Computed values

| crystal | case | method | remark | phonon thermal conductivity at 300 K and a defect density of 1 × 10¹⁷ cm⁻³ [W/m·K] | κ<sub>L</sub> at 300 K with 1 × 10¹⁸ defects/cm³ [W/m·K] | κ<sub>lat</sub>(300 K) at a defect concentration of 1×10¹⁹ cm⁻³ [W/m·K] | lattice thermal conductivity κ<sub>L</sub> (300 K, 1e20 defects/cm³) [W/m·K] |
|---|---|---|---|---|---|---|---|
| 3C-carborundum | Cd<sub>Si</sub> defect, -2 charge state, excluding phonon scattering by free carriers | r2SCAN + T-matrix and Boltzmann transport | this method missed its lab check on dopants that give free carriers; the defect's scattering is probably a little low; may not be converged in the phonon mesh | 500 | 472 | 383 | 206 |